| Compound | Space group | Case | Theory | Result |
|---|---|---|---|---|
| Ta8W | I4/mmm | - | PET-OMAD-S (machine-learned potential) | lowest optical-branch frequency at the BZ center (negative for an imaginary mode) 56.22 cm^-1 |
| monoclinic Al₂Ga₅P₃Sb₄ | Cm, #8 | substitutional Ge impurity at the Ga site (site 3 of 5), 1 out of 15 | r²SCAN | a 7.182 Å; b-axis length 4.143 Å; cell length c 23.89 Å; avg. dopant–NN distance (4 neighbors) 2.652 Å; ΔV_atom/V_atom 0.462 % |
| orthorhombic Au₂Ni₂Co₂Mn₂N | Fmmm, #69 | - | GGA-PBEsol | crystal density 11.93 g/cm³; mean NN distance 2.075 Å; a 7.389 Å; b-axis length 7.439 Å; cell length c 7.626 Å; mean Ni NN distance 1.958 Å |
| monoclinic TaHf₂Se₆ | C2/m, #12 | sheet, 1 layer thick | rVV10 | DOS near E_F (about ±0.2 eV) 0.340 states/eV per atom |
| monoclinic AgRbO₂ | C2/c, #15 | - | HSE | calculated band gap 2.97 eV |
| rhombohedral Tl₂YNaCl₆ (112̄0) | R3̄, #148 | d_slab = 7.5 Å | HISS | ionization energy 7.68 eV |
| orthorhombic Sb₄Se₃Te₃ (010) | Immm, #71 | d_slab = 9.1 Å | GGA-PBEsol | surface energy σ 0.22 J/m² |
| rhombohedral Ni₂Se₃ | R3̄c, #167 | neutral Ni vacancy defect, 30-atom supercell | TASK | DOS near E_F (about ±0.4 eV) 0.567 states/eV per atom |